Simulation summary

[PBEsol ΔSCF on HSE06 geometries] SiO₂ on (110)-oriented Si, Si atom (bonded to 2 O at 1.61 to 1.62 Å and 2 Si at 2.31 to 2.35 Å; bonded to the added O; 0.9 Å into the Si from the interface) at interstitial O (charge 0; 0.3 Å into the Si from the interface) in a stack (remark: atoms' shifts narrowly missed their lab check; one small model of the interface; the frozen core made Si's shifts 12% too large in test molecules): Si 2p core-level shift relative to the same atom in the defect-free structure = 0.53 eV, Si 2p core-level shift in the initial-state approximation, with respect to the same atom in the absence of the defect = 0.14 eV, core-hole screening contribution to the Si 2p shift with respect to the same atom in the absence of the defect = 0.39 eV